Crystal; Case; Functional; Remark; Result
N on O's site in amorphous In-Ga-Zn oxide (In:Ga:Zn = 2:3:1); at an O site originally bonded to Ga at 1.98 Å, In at 2.14 Å, In at 2.20 Å, In at 2.28 Å; r2SCAN meta-GGA; "a learned potential made the glass; not checked against measurements, and a related check on crystals missed; the RPA puts such levels lower in energy; one site in one model"; transition level ε(+/−) measured down from the CBM 0.66 eV
water-induced Si–Si bond scission in the SiH2(OH)-SiH3 cluster model of silicon in aqueous solution; neat H₂O, direct path not via an adduct, 3 added explicit H₂O; r²SCAN-D4/SMD//B3LYP-D4; this method missed its lab check; "Gibbs energy of activation at 25 °C taken as the largest increase from the reactants or any preceding minimum 98.8 kJ/mol; log10(k_Eyring/s⁻¹) per bond at 25 °C in pure water -4.5"